{"formula": "IrSi", "sg": "Pnma", "case": "(011) surface, outer planes as cut: Si2/Ir2/Ir2/Si2 at depths of 0.0/0.8/1.1/1.8 Å, axes: 5.6 × 3.3 × 6.3 Å", "xc": "rev-vdW-DF2", "remark": "not checked against measurements", "γ_surf [J m⁻²]": 1.8}
{"formula": "a free-standing (011) film of 6 cation layers cut from polar orthorhombic (Pca21) HfO2", "case": "polar axis c, with 1 × (F⁻ added on the positive face and O replaced by F on the negative face) per 37 Å² cell", "xc": "r2SCAN+rVV10", "remark": "not checked against measurements", "γ_surf (mean of both faces, relative to the crystal and free HF and H2O at 0 K) [J m⁻²]": 1.3, "formation energy relative to bulk monoclinic P21/c and gas-phase HF and H2O at 0 K [meV per cation]": 534.4, "E_rel of the parent crystal (reference: bulk monoclinic P21/c) [meV per cation]": 44.8, "energy change ΔE on adding charges to the faces of the bare film by uptake of HF and loss of H2O (per pair, negative when favoured) [eV]": -4.453, "vacuum-level shift on going from the negatively to the positively polarised face [eV]": 1.96, "change in ionization potential relative to the bare film (from the bulk VBM, averaged over both surfaces) [eV]": 1.04}
{"formula": "a free-standing (110) film of 10 cation layers cut from rock salt (Fm-3m) MgO", "case": "2×2 cell, with 1 × (O replaced by 2 Cl) on each face per 50 Å² cell", "xc": "r2SCAN+rVV10", "remark": "not checked against measurements", "γ_surf (mean of both faces, relative to the crystal and free HCl and H2O at 0 K) [J m⁻²]": 1.7, "energy relative to the bulk rock salt (Fm-3m) phase and free HCl and H2O at 0 K [meV per cation]": 255.9, "substitution energy per O replaced with 2 Cl, relative to the clean slab, with HCl as reactant and H2O as by-product (negative if exothermic) [eV]": -3.249, "size of the vacuum-level shift from one face to the other [eV]": 0.01, "change in ionization potential relative to the bare film (from the bulk VBM, averaged over both surfaces) [eV]": 1.28}
{"formula": "free-standing (110) slab of monoclinic (P21/c) Hf0.5Zr0.5O2 with 8 cation layers", "case": "Hf and Zr occupying alternate planes, -3% equibiaxial strain, adsorbate-free", "xc": "r2SCAN on r2SCAN+rVV10 geometries", "remark": "not checked against measurements", "γ_surf (mean of both faces, relative to the equally strained crystal) [J m⁻²]": 1.7, "energy difference ΔE relative to the undeformed monoclinic (P21/c) bulk crystal [meV per cation]": 573.1, "excess energy of the equally strained parent bulk over the zero-strain bulk monoclinic polymorph (P21/c) [meV per cation]": 85.1, "size of the vacuum-level shift from one face to the other [eV]": 0.06}
{"formula": "titanium trialuminide (Al3Ti)", "sg": "I4/mmm", "case": "(211)-oriented surface, outer planes as cut: Al/Al/Ti/Al at depths of 0.0/0.4/0.8/1.3 Å, axes: 3.8 × 3.8 × 8.6 Å", "xc": "optB88-vdW//rev-vdW-DF2", "remark": "not checked against measurements; the surface reconstructs far from this termination", "γ_surf (at mid-range chemical potentials) [J m⁻²]": 1.9}
{"formula": "polar o-phase (Pca21) ZrO2 (010) film with 12 layers of metal ions and vacuum on both sides", "case": "bare slab, polar direction along c", "xc": "r2SCAN+rVV10", "remark": "not checked against measurements", "γ_surf (mean of both faces) [J m⁻²]": 2.1, "energy above the bulk monoclinic (P21/c) polymorph [meV per cation]": 326.7, "E_rel of the parent crystal (reference: bulk monoclinic P21/c) [meV per cation]": 34.8, "size of the vacuum-level shift from one face to the other [eV]": 0.00}
{"formula": "free-standing TiO2 in the rutile structure (P42/mnm, (101) slab, thickness = 6 cation layers)", "case": "bare surfaces", "xc": "r2SCAN on r2SCAN+rVV10 geometries", "remark": "not checked against measurements", "γ_surf (mean of both faces) [J m⁻²]": 1.2, "size of the vacuum-level shift from one face to the other [eV]": 0.01}
{"formula": "a free-standing (100) film of 6 cation layers cut from β (C2/m) Ga2O3", "case": "indexed on a 12.2 × 3.0 × 5.8 Å cell, at +2% biaxial strain, bare", "xc": "r2SCAN on r2SCAN+rVV10 geometries", "remark": "not checked against measurements", "γ_surf (mean of both faces, relative to the equally strained crystal) [J m⁻²]": 0.8, "energy relative to the bulk β (C2/m) phase without strain [meV per cation]": 158.4, "energy of the equally strained crystal that it was cut from relative to the bulk β (C2/m) phase without strain [meV per cation]": 13.6, "size of the vacuum-level shift from one face to the other [eV]": 0.00}